HSE gives BaLuCuS₂Te (space group Cmcm, No. 63) a computed minimum direct band gap of 1.435 eV.

HSE predicts that Sn₇S₃SeTe₃ (space group R3m, No. 160) has a computed minimum direct band gap of 0.355 eV.

EV93 gives Al6Se5S (space group P3m1) (-1.5% biaxial strain in the (0001) plane) a computed minimum direct band gap of 2.758 eV.

HSE gives ordered GeSe₀.₈Te₀.₂ (space group I4/mmm, No. 139) a computed minimum direct band gap of 0.172 eV.